{"formula": "Dy₂O₃", "sg": "Ia3̄", "case": "phosphorus at the oxygen position (P_O), with the pure elements as reservoirs", "xc": "HSE06", "remark": "the guest's 4f shell is frozen; not checked against measurements", "formation energy (EF = Eg/2) [eV]": 6.50, "most stable charge state with the Fermi level at midgap [e]": 1, "ΔEf(q = +1) with the Fermi energy at the VBM [eV]": 3.76, "ΔEf(q = -1) with the Fermi energy at the VBM [eV]": 10.64}